Calculated properties

- gaseous Mn(EtCp)(OH)⁻, quintet, anion of: (ethylcyclopentadienyl)(hydroxo)manganese: ωB97X-D3(BJ) Hirshfeld charge of the manganese atom -0.03 e, Hirshfeld partial charge on the C5H4Et ligand -0.57 e, Hirshfeld charge of the hydroxo ligand -0.40 e, spin population (Hirshfeld) of the manganese atom 3.91, Hirshfeld spin population on the EtCp ligand 0.05, Hirshfeld fragment spin population ρ_spin of the hydroxo ligand 0.04
- gaseous Mn(OH)(acac), name: (acetylacetonato)(hydroxo)manganese: ωB97X-D3(BJ) Hirshfeld charge of the manganese atom 0.53 e, Hirshfeld charge of the hydroxo ligand -0.32 e, sum of Hirshfeld atomic charges over the acetylacetonate ligand -0.21 e, spin population (Hirshfeld) of the manganese atom 4.67, Hirshfeld fragment spin population ρ_spin of the hydroxo ligand 0.14, Hirshfeld spin population on the acac ligand 0.18